{"compound": "orthorhombic barium gold silicide BaAu2Si", "space_group": "Pmmn, No. 59", "method": "DFT (PBEsol)", "formation energy [eV per atom]": -0.5}
{"compound": "tetragonal indium gallium aluminum phosphide In2GaAlP4", "space_group": "P-4m2, No. 115", "method": "PET-OMAD-S (machine-learned potential)", "bulk modulus [GPa]": 72}
{"compound": "AlGa3Sb3P", "space_group": "R3m", "method": "HSE06 hybrid DFT", "volume [Å³ per atom]": 27}
{"compound": "MnP-type NiSi", "space_group": "Pnma, No. 62", "method": "AM05", "density of states within about 0.2 eV of the Fermi level [states/eV per atom]": 0.263}
{"compound": "Cd2Zn3Se4Te", "space_group": "Imm2", "system": "on the lattice of Mg2Zn3Se4Te", "method": "HSE06 hybrid DFT", "calculated smallest direct gap [eV]": 1.630}
{"compound": "Ta3Mo2Rh", "space_group": "P4/mmm", "method": "HSE06 hybrid DFT", "density of states within about 0.2 eV of the Fermi level [states/eV per atom]": 0.445}
{"compound": "rhombohedral In5PAs2Sb2", "space_group": "R3m, No. 160", "method": "rMS-RPBEl", "calculated band gap [eV]": 0.0}
{"compound": "pyrite-type SiP2", "space_group": "Pa-3, No. 205", "method": "r2SCAN+D3(BJ)-ATM+SOC", "density of states within about 0.4 eV of the Fermi level [states/eV per atom]": 0.103}